[optB88-vdW] WMoS2Te2 (P-6m2, no. 187), substitutional Al on the Mo site (Al_Mo), 1 of 4 replaced: calculated maximum gap around the Fermi energy = 0.665 eV, calculated HOMO-LUMO energy gap ΔEHL = 0.000 eV
[DFT-PBE] In2CS(11-20) surface (P3m1, no. 156), film thickness 5.7 Å: E_surf = 0.81 J/m^2
[DFT-PBE] Ti5CN4(010) surface (Immm, no. 71), film thickness 6.4 Å: mean NN distance = 2.067 Å, height difference between the highest and lowest nuclei in the film = 4.395 Å, separation of the closest pair of atoms = 1.990 Å
[PBE0@PBE] ordered Hg0.4Zn0.6S, (11-20) thin film, ≈8-Å-thick layer, indices in the ordered crystal's lattice basis: calculated minimum direct energy gap = 3.145 eV
[DFT-PBE] Rb2KF3 (C2/c) (remark: doubtful: it includes the strain energy of another functional's geometry): ΔH_mix relative to KF (Fm-3m) and RbF (Fm-3m) = 6.719 meV per atom
[HSE06@PBE] zinc-blende InP(110) surface, film thickness 6.3 Å: valence band maximum below the vacuum level = 5.62 eV; vs experiment: ionisation energy 5.77 eV (single crystal, (110) face, 1x1 surface)
[DFT-PBEsol] cubic SrF2(111) surface (Fm-3m, no. 225), film thickness 16.6 Å: electron affinity = 1.24 eV
[PBE+D3(BJ)] InAlPAs(11-20) surface (P3m1, no. 156), film thickness 4.1 Å: electron affinity = 3.63 eV
[DFT-PBEsol] PtNi2CuAl6 (P3m1, no. 156), substitutional Sn on the Al site (Sn_Al) (next to 6 Ni), 1 of 18 replaced: ΔE_sub = 0.93 eV
[DFT (LDA)] Hf2ZrS6 (C2/m, no. 12): calculated E_gap = 0.61 eV
[DFT (LDA)] L12 Ni3Fe(111) surface (Pm-3m, no. 221), film thickness 8.1 Å: electronic DOS in a window of about ±0.2 eV centered on the Fermi energy = 0.897 states/eV per atom, spin polarisation near the Fermi level = -64.58 %, largest atomic spin magnetic moment = 2.802 Bohr magnetons
[DFT (r2SCAN)] Ru2GeSi (P4/mmm): electronic DOS in a window of about ±0.4 eV centered on the Fermi energy = 0.169 states/eV per atom
[DFT-PBEsol] Zr2InC MAX phase(10-10) surface (P63/mmc, no. 194), film thickness 5.8 Å: electronic DOS in a window of about ±0.2 eV centered on the Fermi energy = 0.853 states/eV per atom
[DFT-PBEsol] 15R-ZnS (R3m, no. 160), substitutional Au on the Zn site (Au_Zn) (site 4 of 5), 6.67% Au-doped: a-axis length = 3.792 Å, c-axis lattice parameter = 46.70 Å, doped-site bond distance d_avg, averaged over the 4 nearest neighbours = 2.424 Å, relative change in mean atomic volume = 0.723 %
[PET-OMat-S+D3(BJ) (machine-learned potential)] SiGe3N4O2 (P1), C substituting for N (site 2 of 4), 1 in 12: ΔE_sub = 3.09 eV
[HSE06@PBE] LiHS (Pmc21, no. 26): calculated maximum gap around the Fermi energy = 4.622 eV, calculated HOMO-LUMO energy gap ΔEHL = 4.622 eV